At the HSEsol level, TaVWRu [P4mm] shows a volume per atom of 14.7 Å3/atom.